DFT results

We ran r2SCAN+rVV10 on a free-standing (001) film of 6 cation layers cut from antipolar orthorhombic (Pbca) ZrO2 (indexed on a 10.1 × 5.3 × 5.1 Å cell, bare, doped with 1 Ti for Zr per 53 Å² cell, dopants in the middle layers) (remark: not checked against measurements; the k-mesh can miss a band edge) and found that its ionisation energy on the higher-vacuum-level side is 6.98 eV, its E_vac − E_VBM at the surface with the lower E_vac is 6.95 eV, its E_vac − E_CBM at the surface with the higher vacuum level is 3.83 eV, its E_EA on the low-vacuum-level side of the slab is 3.80 eV and its calculated electronic band gap (counting any surface states) is 3.15 eV.

When an unsupported 5-cation-layer ZrO2 (111) slab cleaved from the cubic Fm-3m phase (with 2 H2O taken up on each face per 45 Å² cell) is calculated with one-shot HSE06 on r2SCAN+rVV10 orbitals and geometries (remark: not checked against measurements; the film left that phase as it relaxed, and what it became depends on the search; sensitive to the arrangement of H; the k-mesh can miss a band edge), the E_vac − E_VBM averaged over both surfaces is 7.71 eV and the average electron affinity (EA) of the top and bottom surfaces is 1.72 eV.